Crystal & Symmetry & Case & Functional & Remark & Result \\
\hline
TiVSi4(010) & Amm2 & film thickness 6.9 Å & PET-OMAD-S (machine-learned potential) & - & specific surface energy 2.02 J/m^2 \\
TiWAl6 & C2/m & point defect W_Al[0] (next to 8 Al, 1 Ti and 3 W), 24 atoms per supercell & PBEsol & - & mean density of states in a window of roughly ±0.4 eV centred on E_F 0.488 states/eV per atom \\
Ga2AlAs3 & Imm2 & (010) surface, 12.1 Å film & HSE06@PBE & - & IP 5.47 eV \\
MoN & P63/mmc & neutral Mo vacancy (site 1 of 2), 32-atom cell, Mo-rich & optB88-vdW & doubtful: it includes the strain energy of another functional's geometry & ΔE_f 0.87 eV \\
ordered In0.75Ga0.25Sb(010) & Cm & film thickness 9.3 Å & LDA & - & IP 4.74 eV \\
ordered Sn0.5Si0.5O2 & Cmmm & - & LDA & - & calculated band gap E_g 2.07 eV \\
rock-salt NiO(001) & - & film thickness 12.3 Å & PBEsol & doubtful & mean density of states in a window of roughly ±0.2 eV centred on E_F 0.948 states/eV per atom \\
ordered Ge1.5Si1.5N4 & P-6 & point defect V_Ge[0], 28 atoms per supercell & PBEsol & doubtful & maximum local spin moment 0.603 μ_B \\
Y3Al2InN6 & P31m & - & PBEsol & - & calculated max. energy gap near E_F 1.188 eV; calculated energy of the lowest unoccupied state relative to the highest occupied state 1.188 eV \\
ordered Hf0.25Zr0.75S2 & P-3m1 & isolated sheet, thickness 1 layer & HSE06@PBE & - & calculated direct gap E_g,dir 2.079 eV \\
HfO2 & - & thin film exposing the (100) face, ~8 Å thick, outermost O replaced by Se & r²SCAN & - & IP 5.97 eV \\
Al5N3As2(100) & I-4m2 & film thickness 3.5 Å & SevenNet-0 (machine-learned potential) & - & specific surface energy 0.55 J/m^2 \\
zinc-blende ZnS & F-43m & point defect V_Zn[0], 32 atoms per supercell & PBEsol+D3(BJ) & doubtful: the moment doesn't fit the electron count, so bands are partly filled on this k-mesh & total magnetic moment per cell 0.888 μ_B; maximum local spin moment 0.138 μ_B \\
Sn4SiC4Ge & I-4 & - & PBE+D3 & doubtful: it includes the strain energy of another functional's geometry & ΔH_mix relative to Si5C4Ge (I-4) and Sn5C4Ge (I-4) 22.70 meV atom⁻¹ \\
D019 ZrNi3 & P63/mmc & Hf substituting for Zr, 25% Hf & r²SCAN+SOC & - & mean density of states in a window of roughly ±0.4 eV centred on E_F 0.331 states/eV per atom \\
TiNbVTaO8 & Pm & - & r²SCAN & - & mean density of states in a window of roughly ±0.4 eV centred on E_F 0.262 states/eV per atom; near-E_F spin polarization 71.52 %; maximum local spin moment 2.101 μ_B \\